First-principles data

Task: estimate the r²SCAN on r²SCAN+rVV10 geometries result for a surface Ru atom (bonded to 9 Ru, and to C of the adsorbate; 0.1 Å above the adsorbate-free surface's top heavy atom) beside intact adsorbed CO on pristine Ru(0001) (coverage 0.99 per nm²).
Answer: ground-state Bader charge of Ru 0.06 e and Ru Bader charge (core-hole state, incl. hole charge) -0.24 e